DFT results

Calculations on HfRhCoAl [P4mm] with PBEsol (remark: doubtful) yield a λe-ph of 0.369.